DFT results

With r2SCAN, we obtain for FeNiAl5 (Cmcm) a density of 4.34 g/cm³, an energy above competing phases of 9 meV/atom, a cohesive energy of 4.25 eV/atom and a states at Fermi level of 0.19 per eV per atom. Calculations on α-Mg3Bi2 (P-3m1) with r2SCAN yield a magnetic moment of 0.00 μB/atom. With Boltzmann equation in r2SCAN, with Sr's mass set to 40.1, we obtain for orthorhombic perovskite SrSnO3 (Pnma) (temperature: 300, mass of: Sr, mass: 40.1) a mean lattice thermal conductivity at 300 K by the Boltzmann equation in r2SCAN, with one element's mass changed of 5.66 W/(m K), a lattice thermal conductivity in its best direction at 300 K by the Boltzmann equation in r2SCAN, with one element's mass changed of 5.68 W/(m K), a lattice thermal conductivity in its worst direction at 300 K by the Boltzmann equation in r2SCAN, with one element's mass changed of 5.65 W/(m K), a ratio of the best direction's lattice thermal conductivity to the worst's at 300 K by the Boltzmann equation in r2SCAN, with one element's mass changed of 1.00, a mean lattice thermal conductivity with one isotope of each element at 300 K by the Boltzmann equation in r2SCAN, with one element's mass changed of 5.70 W/(m K) and a mean width of the phonons, as a share of their frequency, at 300 K by the Boltzmann equation in r2SCAN, with one element's mass changed of 2.15 %. Calculations on BaCaAg (P21/c) with r2SCAN yield a density of 4.14 g/cm³, an energy above competing phases of 32 meV/atom, a cohesive energy of 2.51 eV/atom and a states at Fermi level of 0.95 per eV per atom.